DFT results

compound & symmetry & functional & result \\
\hline
YFeO3 (yttrium orthoferrite) & P6_3cm & r²SCAN+U, with HSE06's ε∞ & highest vibration at Γ, with the longitudinal shift 733 cm⁻¹ \\
YRuO4 (yttrium ruthenium oxide) & P2_1/c & r²SCAN, with HSE06's ε∞ & highest vibration at Γ, with the longitudinal shift 779 cm⁻¹; static birefringence 0.36 \\
Mn3ScO6 & Ia-3 & r²SCAN, with HSE06's ε∞ & highest vibration at Γ, with the longitudinal shift 737 cm⁻¹ \\
LaGdCuTiO6 & P21/m & r²SCAN+U, with HSE06's ε∞ & highest vibration at Γ, with the longitudinal shift 728 cm⁻¹; largest principal refractive index 2.24 \\
BiVO3 (bismuth vanadium oxide) & P2_1/c & r²SCAN+U, with HSE06's ε∞ & highest vibration at Γ, with the longitudinal shift 650 cm⁻¹; largest principal refractive index 2.57 \\
Na14Cu7Ti5Sn2O28 & C2/m & r²SCAN+U, with HSE06's ε∞ & highest vibration at Γ, with the longitudinal shift 679 cm⁻¹; static birefringence 3.54 \\
Na5Mn2AlF12 (sodium manganese aluminum fluoride) & P-1 & r²SCAN+U, with HSE06's ε∞ & highest vibration at Γ, with the longitudinal shift 686 cm⁻¹; polar coupling factor 1/ε∞ − 1/ε0 0.411 \\
BaLaNiNbO6 & P21/m & r²SCAN+U, with HSE06's ε∞ & highest vibration at Γ, with the longitudinal shift 802 cm⁻¹ \\